Formula; Case; Functional; Result
3C-GaP; Sn on the P site, 1 in every 16 substituted; PBEsol; "a 5.476 Å; mean distance between the dopant and its 4 nearest neighbours 2.538 Å; volume change per atom 2.269 %"
wurtzite CdO; Ag on the Cd site, 25% Ag doping, -1% biaxial strain in the (0001) plane; PBEsol; "a 3.601 Å; c lattice constant 5.663 Å; mean distance between the dopant and its 4 nearest neighbours 2.164 Å; volume change per atom -2.042 %"